First-principles data

Task: estimate the DFT-PBE result for AuNiIn8 in C222 (remark: doubtful: the k-mesh, or the interpolation on it, may be too coarse).
Answer: density of states within about 0.2 eV of the Fermi level 0.464 states/eV per atom

Task: estimate the DFT-PBE result for Ta3V8W in R3m (-2.4% biaxial strain in the (0001) plane).
Answer: calculated band gap 0.00 eV

Task: estimate the DFT-PBEsol result for CoNi in Pm-3m.
Answer: density of states within about 0.2 eV of the Fermi level 1.786 states/eV per atom, mean Fermi velocity 2.193 10⁵ m/s, spin polarisation near the Fermi level -79.67 % and largest spin moment on one atom 1.656 μB
Measurements on CoNi (Fm-3m) find an ordered moment of 1.8 μB (for Co, neutron diffraction).

Q: What does rVV10 give for HfAg in P4/nmm?
A: The density of states within about 0.2 eV of the Fermi level is 0.556 states/eV per atom and the mean Fermi velocity is 4.719 10⁵ m/s.

Task: estimate the DFT-PBEsol result for SnC2O6 in C2.
Answer: volume 9.9 Å³ per atom

Q: What does RPBE give for a two-dimensional (2D) nanosheet of VNBr (fixed NbNBr cell)?
A: The density of states within about 0.2 eV of the Fermi level is 0.994 states/eV per atom, the spin polarisation near the Fermi level is 100 % and the largest spin moment on one atom is 1.413 μB.

Q: What does DFT-PBEsol give for Ag3Cu3SnSb in Pmm2 (-1% biaxial strain in the (001) plane)?
A: The calculated band gap is 0.00 eV.

Q: What does r2SCAN+D4 give for cubic LaAlO3 in Pm-3m (+0.8% biaxial strain in the (001) plane)?
A: The electron effective mass is 0.54 electron masses.

Task: estimate the DFT (r2SCAN) result for HfZrO4 in Pc (at 4.5 GPa).
Answer: electron effective mass 1.41 electron masses

Q: What does DFT-PBEsol give for La3FeAl2O9 in P4/mmm (uniaxial strain ∥ [001]: -2%)?
A: The mean transverse strain is 0.525 %.

Q: What does Stillinger-Weber (force field) give for HgZn3Se2Te2 in Pmm2?
A: The volume is 26.8 Å³ per atom.

Q: What does DFT-PBE give for Li2Ni3NbO8 in P63mc (-1.5% biaxial strain in the (0001) plane)?
A: The volume is 9.8 Å³ per atom.

Q: What does HSE06@PBE give for PbZnHgTe3 in Imm2?
A: The calculated smallest direct gap is 1.350 eV.

Q: What does vdW-DF give for ZnSiBi2 in P4/mmm?
A: The volume is 27.4 Å³ per atom.

Task: estimate the PET-OMAD-S (machine-learned potential) result for CrB-type HfAl (pressure: 10 GPa).
Answer: volume 17.1 Å³ per atom

Q: What does DFT-PBEsol give for hexagonal chromium disilicide?
A: The calculated smallest direct gap is 0.527 eV.
Measurements on CrSi2 (P6422) find a smallest direct gap of 0.67 eV (optical absorption).